DFT results

formula & symmetry & functional & result \\
\hline
Ag2ZnSnTeS3 & Cm & GW (G0W0@r2SCAN) & quasiparticle weight at the valence band maximum 0.73; Z_CBM 0.76 \\
AgCu2PS4 & I-42m & GW (G0W0@r2SCAN) & quasiparticle weight at the valence band maximum 0.72; Z_CBM 0.78 \\
Cu2BeSiTe4 & I-42m & GW (G0W0@r2SCAN) & quasiparticle weight at the valence band maximum 0.73; Z_CBM 0.76 \\
Cu2InAlSeS3 & P1 & GW (G0W0@r2SCAN) & quasiparticle weight at the valence band maximum 0.71; Z_CBM 0.79 \\
ordered ZnSe0.875S0.125 & F-43m & GW (G0W0@r2SCAN) & quasiparticle weight at the valence band maximum 0.78; Z_CBM 0.81; computed E_gap with SO coupling 2.63 eV \\
Cu2In2Se3S & C2 & GW (G0W0@HSE06) & quasiparticle weight at the valence band maximum 0.74; Z_CBM 0.79 \\
La3YO6 & R-3 & GW (G0W0@r2SCAN) & quasiparticle weight at the valence band maximum 0.76; Z_CBM 0.83 \\
AgCuAl2Te4 & I-4 & GW (G0W0@r2SCAN) & quasiparticle weight at the valence band maximum 0.75; Z_CBM 0.79 \\
Ti2NiRuSb2 & I-42d & GW (G0W0@r2SCAN) & quasiparticle weight at the valence band maximum 0.72; Z_CBM 0.70 \\
PdP2 & C2/c & GW (G0W0@r2SCAN) & quasiparticle weight at the valence band maximum 0.75; Z_CBM 0.79 \\
Hf2Pd2AlBi & I-42d & GW (G0W0@r2SCAN) & quasiparticle weight at the valence band maximum 0.76; Z_CBM 0.76 \\
ordered In0.875Al0.125P & F-43m & GW (G0W0@r2SCAN) & quasiparticle weight at the valence band maximum 0.77; Z_CBM 0.79; computed E_gap with SO coupling 1.72 eV \\
Ag2GeTeS2 & Imm2 & GW (G0W0@r2SCAN) & quasiparticle weight at the valence band maximum 0.74; Z_CBM 0.77 \\
stannite Cu2CdGeTe4 & - & GW (G0W0@HSE06) & quasiparticle weight at the valence band maximum 0.75; Z_CBM 0.77 \\
CdGeN2 & I-42d & GW (G0W0@r2SCAN) & quasiparticle weight at the valence band maximum 0.77; Z_CBM 0.81 \\
Cu2CdGeTe2Se2 & Fmm2 & GW (G0W0@HSE06) & quasiparticle weight at the valence band maximum 0.74; Z_CBM 0.77 \\
MgTiN2 & R-3m & GW (G0W0@r2SCAN) & quasiparticle weight at the valence band maximum 0.75; Z_CBM 0.75 \\
KCuHfS3 & Cmcm & GW (G0W0@r2SCAN) & quasiparticle weight at the valence band maximum 0.72; Z_CBM 0.77 \\
SrLa3MgAlO8 & Amm2 & GW (G0W0@r2SCAN) & quasiparticle weight at the valence band maximum 0.78; Z_CBM 0.83 \\
Cu2HgSnTe3Se & Cm & GW (G0W0@HSE06) & quasiparticle weight at the valence band maximum 0.72; Z_CBM 0.75 \\
Ag2CdSnSe3S & Cm & GW (G0W0@HSE06) & quasiparticle weight at the valence band maximum 0.76; Z_CBM 0.79 \\
CsLuS2 & R-3m & GW (G0W0@r2SCAN) & quasiparticle weight at the valence band maximum 0.78; Z_CBM 0.82 \\
Ba3La4O9 & R3 & GW (G0W0@r2SCAN) & quasiparticle weight at the valence band maximum 0.76; Z_CBM 0.83 \\
Sr3Cu2Sc2O5S2 & I4/mmm & GW (G0W0@r2SCAN) & quasiparticle weight at the valence band maximum 0.74; Z_CBM 0.81 \\